First-principles data

HSE06 with spin-orbit coupling predicts that Bi2PTe3I2Br (Cm) has an overall proportion of CBM spin polarization along one axis from HSE06 of 55 %, a HSE06 VBM valley splitting of 0.000 meV and a HSE06 lowest direct band gap minus fundamental band gap, both including spin–orbit coupling of 0.01 eV.
HSE06 with spin-orbit coupling predicts that TaON (Pca21) has an overall proportion of CBM spin polarization along one axis from HSE06 of 92 %, a HSE06 VBM valley splitting of 0.000 meV and a HSE06 lowest direct band gap minus fundamental band gap, both including spin–orbit coupling of 0.01 eV.